Computed values

Crystal & System & Method & Remark & Result \\
\hline
interstitial H near the SiO2/Si0.75Ge0.25(110) interface, with Si0.75Ge0.25 strained to match Si & 2.2-Å depth in Si0.75Ge0.25 relative to interface 1, 2 Si first neighbours at q = +1 versus 1 at q = -1 & DFT (r2SCAN) & one site in one model; the same calculation in HSE06 missed its lab check & effective correlation energy U_eff at charge state 0 0.46 eV \\
AsH3 on bare La2O3(0001) in its hexagonal polymorph & not dissociated, surface concentration 0.83E14 cm-2 & ωB97M-V//r²SCAN+rVV10 & not checked against measurements & adsorption energy, negative when adsorption is favourable -0.38 eV \\